Crystal; System; Method; Remark; ⁶⁷Zn NMR quadrupolar coupling parameter C_Q [MHz]
amorphous indium zinc oxide with an atomic In:Zn ratio of 1:2; "Zn atom (bonded to 4 O; 3.80 Å from the defect) (the higher in coupling of 2 such) at an O vacancy holding one H (charge +1; as H on metal; the missing O was bonded to 2 In and 2 Zn; nearest metals Zn at 1.9 Å, In at 2.0 Å, Zn at 2.3 Å, In at 2.4 Å and Zn at 3.3 Å)"; LAK on r2SCAN geometries; "such values missed their lab check; a learned potential made the glass"; 30.2
amorphous In-Zn oxide (In:Zn = 1:5); "Zn atom (bonded to 5 O; 2.79 Å from the defect) at interstitial H (charge +1; as a hydroxyl; nearest metals Zn at 2.3 Å, Zn at 2.4 Å, Zn at 2.6 Å, Zn at 2.7 Å and Zn at 2.8 Å)"; LAK on r2SCAN geometries; "such values missed their lab check; a learned potential made the glass; includes a lasting rearrangement of the glass"; 9.2
amorphous gallium zinc oxide with an atomic Ga:Zn ratio of 1:2; "Zn atom (bonded to 4 O; 3.89 Å from the defect) at an O vacancy holding one H (charge +1; as H on metal; the missing O was bonded to 1 Ga and 3 Zn; nearest metals Ga at 1.7 Å, Zn at 2.2 Å, Zn at 2.3 Å, Zn at 2.6 Å and Zn at 3.4 Å)"; LAK on r2SCAN geometries; "such values missed their lab check; a learned potential made the glass"; 24.0
amorphous gallium zinc oxide with an atomic Ga:Zn ratio of 1:1; "Zn atom (bonded to 4 O; 2.68 Å from the defect) at interstitial H (charge +1; as a hydroxyl; nearest metals Zn at 2.4 Å, Zn at 2.4 Å, Zn at 2.4 Å, Zn at 2.7 Å and Ga at 2.7 Å)"; LAK on r2SCAN geometries; "such values missed their lab check; a learned potential made the glass"; -27.9